DFT results

According to r²SCAN, (111) cleavage through a layer of substitutional As on Si sites in CoSi2 (Fm-3m, cubic) (C1 fluorite type, As density 2.05 nm⁻² (1/4 planar primitive cells), cell kept neutral, split between atomic planes 1.53 Å apart, Si as the outermost layer on each side) (remark: not checked against measurements) has a change in work of separation per As solute atom vs. the undoped crystal, without surface relaxation of -1.41 eV, a peak tensile stress in unrelaxed cleavage of 27.4 GPa and a change in peak cohesive stress (σ_max − σ_max,pure)/σ_max,pure of -10.7 %.